MgHg4STe4 (I-4m2), +1.5% biaxial strain in the (001) plane; N12; energy relative to the unstrained structure 1.676 meV/atom; ⟨σ_∥⟩ (tension positive) 0.566 GPa
PbSi6C7 (I-4m2); mBJ; computed E_g 1.41 eV
intermetallic Ti3In (I4/mmm), +1% uniaxial strain along [001]; r²SCAN (remark: without LO-TO splitting); maximum zone-center phonon frequency (no LO-TO splitting) 272 cm⁻¹
intermetallic Zr2NbPd (P4/mmm); GGA-PBEsol; orientationally averaged ρλ figure of merit 10.79 10⁻¹⁶ Ω m²; ρ_0λ within the basal plane 9.583 10⁻¹⁶ Ω m²; ρλ figure of merit for c-axis transport 14.40 10⁻¹⁶ Ω m²; Poisson's ratio (Hill) 0.358; speed of sound (longitudinal, polycrystalline) 4.858 km s⁻¹; polycrystalline transverse sound velocity 2.282 km s⁻¹